First-principles data

| crystal | symmetry | theory | absorption threshold for vertical transitions at α = 1 μm⁻¹ [eV] | calculated absorption onset relative to the band gap [eV] | absorption threshold for vertical transitions at α = 10 μm⁻¹ [eV] | direct contribution to the absorption coefficient at 589 nm [per μm] | ideal PCE at 0.5 μm absorber thickness (direct transitions only) [%] |
|---|---|---|---|---|---|---|---|
| triclinic C16H28Cu4I4N4O2S2 | P-1 | r2SCAN+rVV10 shifted to the HSE06 gap | 4.16 | 0.01 | 4.78 | 0.00 | 0.0 |
| tetragonal Cs5IBr4 | I4/mmm | r2SCAN shifted to the HSE06 gap+SOC | 5.06 | 0.41 | 5.78 | 0.00 | 0.0 |